With r²SCAN, we obtain for a NbVO4(100) slab (space group Cmm2) (t_film = 13.1 Å) a magnetization M of 0.33 Bohr magnetons per atom.
Calculations on neutral antisite Ca on the I sublattice (Ca_I) (site 1 of 2) in HgCa2I4 (space group R-3m) (28 atoms per supercell, pure elements as reference) with LDA (remark: doubtful: it includes the strain energy of another functional's geometry) yield an E_f of 4.39 eV.
With r²SCAN, we obtain for SnHf4AsN2 (space group P-6m2) a length of lattice vector a of 3.338 angstrom and a length of lattice vector c of 13.20 angstrom.
With HSE, we obtain for a Zn2SnMgO4(010) slab (space group Cm) (t_film = 5.0 Å) a valence band maximum below the vacuum level of 5.16 eV.
Calculations on a Ga2InRhSc4(11-20) slab (space group R-3m) (t_film = 11.8 Å) with GGA-PBEsol yield a WF of 3.89 eV.
Calculations on a PtK2Sb2(100) slab (space group Cmcm) (t_film = 13.8 Å) with HSE (remark: doubtful: the cells may differ in a second way, such as a distortion that only some of them made, so their differences needn't come from the stated change) yield a calculated Eg of 1.16 eV.
Calculations on a (001) film of CeTeCl (about 8 Å thick, with sulfur in place of the outermost tellurium) with PBEsol+SOC yield a magnetization M of 0.31 Bohr magnetons per atom.
With GGA-PBEsol, we obtain for Sc3FeRu2Si3 (space group Amm2) an E_form of -0.86 eV per atom.
With BEEF-vdW, we obtain for a neutral vacancy on the Sc sublattice (V_Sc) (site 1 of 2) in InSc3Y4N8 (space group P2/m) (32-atom simulation cell) (remark: doubtful: the moment doesn't fit the electron count, so bands are partly filled on this k-mesh) a net spin magnetization integrated over the cell of 2.769 μB and a largest on-site spin moment of 0.265 μB.
Calculations on a neutral vacancy on the S sublattice (V_S) (site 1 of 3) in Zn5CdS3Se3 (space group R3) (24-atom simulation cell) with LDA yield a calculated max. energy gap near EF of 1.356 eV and a calculated energy gap between occupied and unoccupied states of 1.356 eV.
Calculations on CuBe3S4 (space group P-43m) with MACE-MPA-0 (machine-learned potential) yield a Hill shear modulus of 31.17 GPa, an E_VRH of 82.25 GPa, a highest phonon frequency at q = 0 for the cell used in the calculation of 460.8 cm-1, a mixing enthalpy with respect to F-43m BeS and F-43m CuS of 69.60 meV atom⁻¹, a Voigt-Reuss-Hill Poisson ratio ν_VRH of 0.319 and a longitudinal sound velocity vl (polycrystalline) of 6.337 km/s.
Calculations on neutral antisite Co on the Ge sublattice (Co_Ge) in Co3Ru3Ge2Si4 (space group Amm2) (36 atoms per supercell, pure elements as reference) with r²SCAN yield an E_f of -0.11 eV.
With HSE, we obtain for TlSe-type InKS2 (space group I4/mcm) a CBM effective mass of 0.29 m_e.
With r2SCAN+SOC, we obtain for an Al3PdTa2(10-10) slab (space group P63/mmc) (t_film = 4.5 Å) (remark: doubtful: it includes the strain energy of another functional's geometry) a specific surface energy of 2.32 J/m^2.
Calculations on Pb8HgZnSe8Te2 (space group Amm2) with r²SCAN yield a theoretical density of 7.895 g/cm^3, a mean distance to the closest neighbouring atom of 2.831 angstrom, a length of lattice vector a of 6.242 angstrom, a b-axis length of 6.242 angstrom, a length of lattice vector c of 30.34 angstrom and an average bond length from Hg to its 6 closest atoms of 3.030 angstrom.
With HSE, we obtain for a neutral vacancy on the Ga sublattice (V_Ga) (site 3 of 3) in Ga4Au3PdY2 (space group P-4m2) (30 atoms per supercell, pure elements as reference) (remark: doubtful: it includes the strain energy of another functional's geometry) an E_f of 1.25 eV.
With r²SCAN, we obtain for a Ni2YMgSi2(10-10) slab (space group P-3m1) (t_film = 7.0 Å) a specific surface energy of 2.06 J/m^2.
Calculations on a sheet of ordered Hf0.6Zr0.4Se2 (space group C2/m) (thickness 1 layer) with vdW-DF3-opt1 yield a valence band maximum below the vacuum level of 5.74 eV.
With r²SCAN, we obtain for Se substituting for Br in NaIBr2 (space group P63/mmc) (1 in 16) a substitution energy E_sub of 1.60 eV.
Calculations on PdPtSc2 (space group P4/mmm) with r²SCAN yield a length of lattice vector a of 4.646 angstrom and a length of lattice vector c of 3.289 angstrom.
With GGA-PBEsol, we obtain for the (11-20) surface of LaNiGa (space group P63/mmc) (6.4 Å film) a specific surface energy of 1.33 J/m^2.
Calculations on Zn2Sc2O5 (space group R3m) with HSE yield a calculated max. energy gap near EF of 4.259 eV and a calculated energy gap between occupied and unoccupied states of 4.259 eV.
With GGA-PBEsol, we obtain for SnZnRh (space group F-43m) (remark: without LO-TO splitting) an ω_max(Γ) of 194 cm-1.
With MACE-MPA-0 (machine-learned potential), we obtain for Sb2Ga2O4SeS (space group I4mm) an E_form of -1.25 eV per atom.